Calculated properties

| formula | symmetry | case | method | remark | result |
|---|---|---|---|---|---|
| the reaction NH* → H* + N* on Ru(10-15) precovered with 8.9 NH per nm² | - | 1.35 nm² cell | r²SCAN+rVV10//rev-vdW-DF2 | the same calculation in rev-vdW-DF2 missed its lab check on clean surfaces' barriers; the layer rearranges into a higher form than its reference, and a lower one may exist | E_TS − E_IS, with the adsorbed reactant as initial state 0.91 eV; activation barrier for the back reaction starting from separately adsorbed products 0.96 eV; E_TS(covered) − E_TS(clean), both relative to the gas phase 0.76 eV |
| P42/nmc tetragonal HfO2 containing 12.5% aluminum and 6.25% tungsten on the metal sites | - | zero pressure, one Hf26Al4W2O64 SQS | HSE06 on r²SCAN+rVV10 geometries | not checked against measurements; the tetragonal cell is distorted, and is tetragonal only on average | calculated band gap (counting any defect levels) 4.28 eV |
| wurtzite GaN | P63mc | B on Ga's site next to Fe on Ga's site, charge -1, spin 2, about C1 symmetry, nucleus: B with 4 N at 1.59 to 1.70 Å, part of the defect, 3.13 Å from the atom with the most spin | DD-PBE0 on HSE06 geometries | - | isotropic ¹¹B hyperfine coupling constant 0.60 MHz; ¹¹B anisotropic hyperfine constant b (A∥ = a + 2b) 0.78 MHz; ¹¹B nuclear quadrupole coupling eQV_zz/h -0.70 MHz; Voronoi atomic spin population ρ 0.004 electrons |
| monoclinic ZrO2 | - | Ni_{Zr} center, charge -1, spin 1/2, about C1 symmetry, nucleus: O with 1 Ni at 1.87 Å and 2 Zr at 2.06 to 2.14 Å, 1.87 Å from the atom with the most spin | hybrid DFT (HSE06) | - | isotropic ¹⁷O HFCC -3.12 MHz; anisotropic ¹⁷O hyperfine coupling constant b (A∥ = a + 2b) 6.37 MHz; e²qQ/h for ¹⁷O -5.90 MHz; asymmetry of the EFG tensor 0.19; Voronoi atomic spin population ρ -0.046 electrons; PAW-sphere p spin population of the atom -0.041 electrons |
| bixbyite Y2O3 | - | Ni_{Y} center, on Y bonded to 6 O at 2.28 Å on average, magnetization 0 μB per cell at charge +1 and 1 μB per cell at charge 0 | DD-r²SCAN | such values missed their lab check | PL FWHM (0 K, electron capture, initial charge +1) 0.50 eV |
| hydroxylated α-cristobalite SiO2(101) (single silanols, 4.9 OH/nm²) | - | reaction Al-O-H* + InMe3 → Al-O-InMe2* + CH4 (next cycle's ligand exchange; following O-H* + AlMe3 → O-AlMe2* + CH4 and then O-AlMe2* + H2O → O-AlMe(OH)* + CH4 and then O-AlMe(OH)* + H2O → O-Al(OH)2* + CH4; the grafted Al is bonded to one O and one OH of the surface), A_cell = 1.63 nm² | RPBE//r²SCAN+rVV10 | r2SCAN+rVV10 missed its lab check on barriers; the reference surface relaxed to a lower form; the starting fragment isn't quite the equation's | reaction barrier with respect to the adsorbed initial state 0.46 eV; transition-state energy relative to the separated reactants 0.22 eV; reverse barrier from the adsorbed products 1.76 eV |
| zinc-blende GaAs | #216 | C_{As}–V_{As}, total magnetic moment 1 μB for q = +1 and 0 μB for q = 0 | DFT (r2SCAN) | one charge is never the lowest (negative U); one vibration describes it poorly; one charge would lose its carrier to a band; such values missed their lab check | effective harmonic phonon energy of the q = +1 potential energy curve in the +1/0 configuration coordinate diagram 9 meV; Huang-Rhys parameter for charge state 0, from the relaxed geometry of charge state +1 52; effective harmonic phonon energy of the q = 0 potential energy curve in the +1/0 configuration coordinate diagram 12 meV; PL FWHM (0 K, electron capture, initial charge +1) 0.13 eV |
| a-InGaZnO (In:Ga:Zn = 2:3:1) | - | Ga atom (bonded to 5 O; 3.81 Å from the defect) at interstitial H (charge -1; as a hydroxyl; nearest metals In at 2.6 Å, Ga at 2.8 Å, In at 2.9 Å, Ga at 3.0 Å and In at 3.1 Å) | HSE06 on r²SCAN geometries | such values missed their lab check; a learned potential made the glass; metals trap two of the electrons, and in HSE06 such forms are almost never as stable as charge +1; includes a lasting rearrangement of the glass | gallium-71 quadrupolar coupling C_Q 10.0 MHz |
| tetragonal Hf1 O4 Si1 | #141 | Sb_{Hf} center, charge -2, spin 1/2, about D2d symmetry, nucleus: Si with 4 O at 1.61 to 1.63 Å, 3.66 Å from the atom with the most spin, mean of 4 alike | hybrid DFT (HSE06) | this charge is never the stable one; the isotropic part lacks core polarization | smallest-magnitude principal value of the ²⁹Si hyperfine tensor 1.03 MHz; intermediate-magnitude principal value of the ²⁹Si hyperfine tensor 1.59 MHz; ²⁹Si principal hyperfine coupling constant of largest magnitude 1.67 MHz |
| the gas-phase ligand exchange AlH(C2H5)2 + SiH4 → AlH2(C2H5) + SiH3CH2CH3 | - | - | PW6B95-D3(BJ)//ωB97X-D3(BJ) | not checked against measurements | ΔH‡ (298 K, singlet path, vs. separated reactants) 72.9 kJ/mol |
| non-crystalline In-Ga oxide of metal composition In:Ga = 1:2 | - | O atom (bonded to 2 In and 1 Ga; 2.75 Å from the defect) at an O vacancy holding one H (charge +1; as H on metal; the missing O was bonded to 2 In and 1 Ga; nearest metals Ga at 1.7 Å, In at 2.1 Å, In at 2.3 Å, Ga at 3.4 Å and Ga at 3.5 Å) | DFT (r2SCAN) | such values missed their lab check; a learned potential made the glass | ¹⁷O quadrupole coupling constant (C_Q) 5.94 MHz; asymmetry η_Q of the quadrupole coupling tensor 0.42 |
| unsupported (211) nanosheet comprising 5 cationic layers of antipolar Pbca-Hf0.5Zr0.5O2 | - | Miller indices referred to a 10.0 × 5.2 × 5.1 Å cell, alternating Hf and Zr planes, under -1.5% biaxial strain, clean surfaces | r²SCAN+rVV10 | not checked against measurements | interplanar spacing of cation planes 1 and 2, indexed from the surface with the higher vacuum energy level 2.995 Å; interplanar spacing of cation planes 2 and 3, indexed from the surface with the higher vacuum energy level 2.987 Å; interplanar spacing of cation planes 3 and 4, indexed from the surface with the higher vacuum energy level 2.988 Å; interplanar spacing of cation planes 4 and 5, indexed from the surface with the higher vacuum energy level 2.997 Å |
| Ag at the Σ13 (510)[001] symmetric tilt grain boundary in bcc Mo | - | 1.32 solute atoms per nm² | RPBE | the same calculation in r2SCAN missed its lab check | segregation energy at the most stable site, relative to the most stable site in bulk Mo (negative = bound) -1.18 eV |
| a single Zr adatom on Pd(111) | - | - | DFT (PBEsol) | - | adatom–Pd bond length (shortest) at the most stable site 2.38 Å; adatom height at the lowest-energy site, relative to the outermost atom of the clean surface 1.68 Å; atoms-in-molecules (AIM) charge at the lowest-energy site 1.39 e; absolute value of the Hirshfeld-projected spin moment on the adatom, most stable site 0.00 μB; energy cost of moving from the fcc to the hcp hollow -0.099 eV |
| B-O bond-breaking reaction in wet etching of borosilicate glass (modeled as a B(OH)2-OSi(OH)3 cluster) by aqueous OH⁻ | - | 6 additional explicit H₂O, etchant at 1 mol L⁻¹, associative reaction path | ωB97M-V/SMD//B3LYP-D4 | this method missed its lab check | Gibbs energy of activation at 25 °C taken as the largest increase from the reactants or any preceding minimum 41.2 kJ/mol; log₁₀(k_TST/s⁻¹) per bond (25 °C, [etchant] = 1 M) 5.6 |
| penetration of atomic fluorine into the silicon-terminated (011) surface of PtSi | - | cell axes b < a < c, 1.3 F per nm², starting at the favoured surface site and ending at the favoured site ≤ 2.37 Å deep | r²SCAN+rVV10 + harmonic transition-state theory on rescaled rev-vdW-DF2 geometries and vibrations | not checked against measurements; the saddle leads to a state with a displaced host atom | rate constant at 200 °C expressed as log₁₀(k/s⁻¹) -37.3; rate constant at 300 °C expressed as log₁₀(k/s⁻¹) -28.6; rate constant at 400 °C expressed as log₁₀(k/s⁻¹) -22.5 |
| zinc-blende GaP | F-43m | Mg on Ga's site next to a vacancy of P, in its lowest form at each charge | hybrid DFT (HSE06) | not checked against measurements | acceptor ionization energy (-1/0) 1.47 eV; shift per unit pressure of the (0/-1) defect level measured from the valence band edge, E_T − E_V -35 meV/GPa; pressure coefficient of E_C − ε(0/-1) 15 meV/GPa |
| diamond cubic Si | #227 | S_{Si}–Sb_{Si}, most stable geometry for each charge state | DFT (r2SCAN) | - | E(0/+1) - E_VBM 0.71 eV; shift per unit pressure of the (+1/0) defect level measured from the valence band edge, E_T − E_V -7 meV/GPa; pressure coefficient of E_C − ε(+1/0) -11 meV/GPa |
| the transition state of the gas-phase ligand exchange Al(CH3CH(CH3)O)(CH3)2 + SiCl(CH3)3 → Al(CH3)2Cl + Si(CH3)3(OCH(CH3)2) | - | singlet path | ωB97X-D3(BJ) | - | interatomic distance R(Si-O) of the incipient bond 2.12 Å; MBO(Si···O) for the bond being formed 0.39 |
| supported Nb_4 cluster on bare TiC(100) | - | lowest-energy geometry found, no chemical reaction with the support | r²SCAN+rVV10 | this method missed its lab check; rests on an intact structure that is metastable against reacting with the surface | binding energy of one atom to the rest of the adsorbed cluster, relative to an isolated adatom (positive if bound) 1.87 eV |
| RhCl(PF3)2* → Rh(PF3)2* + Cl* on Rh(100) | - | - | harmonic transition-state theory on optB88-vdW//rev-vdW-DF2 | the same calculation in rev-vdW-DF2 missed its lab check on barriers; a ligand is bound by another atom than usual; it probably has a faster way to split | log10 of the reverse rate constant in s⁻¹ at 300 °C, per site at unit coverages 8.4 |
| the reaction CH3CH2I* → CH3CHI* + H* on Ir(111) precovered with 1.9 (MeCp) per nm² | - | 1.61 nm² cell | harmonic transition-state theory on rev-vdW-DF2 | this method missed its lab check on clean surfaces' barriers; the barrier may be too high, as the path starts above the reactants' lowest state | log10 k_fwd (s⁻¹) at 200 °C 2.4; log10 k_fwd (s⁻¹) at 300 °C 4.2; log10 k_fwd (s⁻¹) at 400 °C 5.4; log10 of the reverse rate constant in s⁻¹ at 300 °C, per site at unit coverages 2.5 |
| amorphous Si30B8O72 (borosilicate glass, 4 B : 15 Si) | - | reaction B-O + HCl → B-Cl + H-O of one molecule with one B-O bond, one bond selected for low E_product, r = 1.37 Å, θ(B–O–B) = 130°, nearest neighbors of attacked B: 3 O, of leaving O: 2 B | PBE0-D3(BJ) on r²SCAN+rVV10 geometries | the glass is a bond-switching model | calculated E_LUMO − E_HOMO at Γ for the starting cell without the molecule 8.28 eV; calculated zone-center band gap of the supercell with the intact molecule next to the reaction site 8.21 eV; calculated E_g (Γ point, TS) 7.28 eV; calculated zone-center band gap of the reacted supercell 8.03 eV |
| Mn substituting for Al at the coincidence interface of Al3Sc(111) with Ta-terminated WC-type TaN(0001) | - | one solute atom per 0.87 nm², matched at 1:4 surface cells, rotated by 0°, TaN strained by -1.6% and -1.6% | DFT (PBEsol) | not checked against measurements; an idealized interface, with no sites tried inside the TaN | min E_seg vs. substitutional solute in bulk Al3Sc (E_seg < 0: segregation favored) 0.39 eV |
| W in place of Si at the coincidence-lattice heterointerface of C54 TiSi2(001) and body-centred cubic Ta(110) | - | interface of 6:15 surface cells with one solute atom in each 1.18 nm², lattices rotated 10.7° relative to each other, Ta strain components 1.6% and 0.2%, shortest cell edge a and longest c | DFT (PBEsol) | the same calculation in r2SCAN missed its lab check; an idealized interface, with no sites tried inside the Ta; the conductor would break within itself first | Rice-Wang ΔW_sep per solute, solute retained on the cleaved Ta surface (< 0 embrittling) 2.51 eV |
| Zn4SeS3 | P-43m | F on Se's site, an ordered alloy | DFT (r2SCAN) | - | Q_Bader(F), q = +1 -0.80 e; Q_Bader(F), q = -1 -0.82 e |
| α-Al2O3 | #167 | Hf_{Al}–Hf_{Al}, charge -1, spin 1/2, about Ci symmetry, nucleus: O with 3 Al at 1.83 to 1.97 Å and 1 Hf at 2.07 Å, 2.07 Å from the atom with the most spin, mean of 2 alike | hybrid DFT (HSE06) | - | ¹⁷O HFC principal value A_ii (lowest in magnitude) 1.72 MHz; intermediate-magnitude principal value of the ¹⁷O hyperfine tensor 1.92 MHz; largest-magnitude principal value of the ¹⁷O hyperfine tensor -7.50 MHz; core contribution to the ¹⁷O Fermi contact term 1.69 MHz |
| gaseous AsH(tBu) | - | name: (tert-butyl)hydridoarsenic | G0W0@ωB97X-D3(BJ)//ωB97X-D3(BJ) | not checked against measurements | binding energy of occupied level 13, counted from the highest, with levels of like energy grouped 20.0 eV; binding energy of occupied level 14, counted from the highest, with levels of like energy grouped 22.5 eV; binding energy of occupied level 15, counted from the highest, with levels of like energy grouped 25.6 eV |
| hydroxylated monoclinic HfO2(-111), with 2.3 terminal OH and 2.3 bridging OH per nm² | - | band of the Hf-O stretch of OH bonded to two Hf (mixed with the bend of OH bonded to two Hf; the higher in wavenumber of 2 such; one mode per cell) at the reacting site before the step O-HfCl3* + H2O → O-HfCl2(OH)* + HCl (earlier: HfCl4 binds at O-H and loses Cl as HCl), 1.3 nm² cell | DFT (PBEsol) | not checked against measurements; less sure, as it couples to atoms that were held | infrared intensity per cell for polarization perpendicular to the surface 0.4 km/mol |
| gaseous SnCl3(OSiMe3) | - | name: trichloro(trimethylsiloxo)tin | G0W0@ωB97X-D3(BJ)//ωB97X-D3(BJ) | not checked against measurements | binding energy of occupied level 8, counted from the highest, with levels of like energy grouped 14.4 eV; binding energy of occupied level 9, counted from the highest, with levels of like energy grouped 14.7 eV; binding energy of occupied level 10, counted from the highest, with levels of like energy grouped 14.9 eV; binding energy of occupied level 11, counted from the highest, with levels of like energy grouped 16.1 eV; binding energy of occupied level 12, counted from the highest, with levels of like energy grouped 17.8 eV; binding energy of occupied level 13, counted from the highest, with levels of like energy grouped 22.3 eV |
| CCHCHO + O → CCHCO + OH reaction with all species adsorbed on Pt(111) | - | - | harmonic transition-state theory on r²SCAN+rVV10//rev-vdW-DF2 | the same calculation in rev-vdW-DF2 missed its lab check on barriers | log10 k_fwd (s⁻¹ per site, unit coverages) at 200 °C -1.7; log10 k_fwd (s⁻¹ per site, unit coverages) at 300 °C 0.9; log10 k_fwd (s⁻¹ per site, unit coverages) at 400 °C 2.8; log10 of the reverse rate constant in s⁻¹ at 300 °C, per site at unit coverages -2.0 |
| Bi atom dissolved interstitially in amorphous Ni50Zr50 | - | starting positions at the largest voids, after relaxation, mean over sites | PBEsol on r²SCAN geometries | not checked against measurements; a learned potential made the glass | solution energy with bulk bismuth as the reference state 0.25 eV; solution energy at the easiest hop's saddle against bulk Bi 1.54 eV |